Computed values

tetragonal Sr₂CrTaO₆ (P4/mbm, No. 127), spins ferromagnetic | WC (remark: doubtful: it includes the strain energy of another functional's geometry) | formation energy -3.02 eV/atom
Ba2IrO6 (Fm-3m) | RPA@r2SCAN | formation energy -1.66 eV/atom
rhombohedral PbGe₆Se₃Te₄ (R3m, No. 160) | r2SCAN+rVV10 | formation energy -0.14 eV/atom
rhombohedral SrAl₂SnO₆ (R32, No. 155) | DFT (LDA) | formation energy -2.90 eV/atom